1. bare Cu(110), surface Cu atom (bonded to 11 Cu, and to Si of the adsorbate; 1.2 Å below the adsorbate-free surface's top heavy atom) beside the adsorbed product of the step SiH2Cl2 → SiH2Cl* + Cl*, coverage 0.93 per nm²: r2SCAN ΔSCF on r2SCAN+rVV10 geometries (remark: its lab check passed, but had no case like this; the product may have lower forms) Cu 2p3/2 core-level binding energy (CLBE, Fermi-level reference, aligned to one measured peak) 933.09 eV, Cu 2p3/2 binding energy shift relative to the substrate peak 0.29 eV, Cu 2p3/2 initial-state shift vs. the substrate line 0.39 eV, relaxation contribution to the Cu 2p3/2 chemical shift with respect to the substrate peak -0.10 eV
2. W2C [P-31m, No. 162], Cr_W, chemical-potential range limited by precipitation of the pure elements or by vacancies forming spontaneously, without other compounds as competing phases: RPBE on r2SCAN geometries (remark: not checked against measurements) solution energy of Cr under W-rich conditions, relative to bulk Cr -0.07 eV, solution energy of Cr under C-rich conditions, relative to bulk Cr -0.12 eV
3. N dangling bond (backed by three Ga) with added OH near the interface of Si3N4 on the polar faces of GaN, distance from interface 2 1.0 Å, within GaN, (000-1) N-face in contact with Si3N4: HISS (remark: one site in one model; the glass itself may hold the carrier; a lower structure may be missing; a nearby site is lower; a lower state of another sort isn't counted; its depth differs with its charge; the same calculation in HSE06 missed its lab check) +1/0 CTL relative to the GaN VBM 0.77 eV
4. initially bare Si(111), with adatoms and rest atoms (2×2), after adsorbing 2.0 HF per nm², removal of one surface atom as SiF(g), 1.53 nm² cell: r2SCAN+rVV10 (remark: not checked against measurements; a rebuilt layer, which a real surface needn't reach; an upper bound) removal energy of the most easily removed site found, with surface species providing any ligands 4.72 eV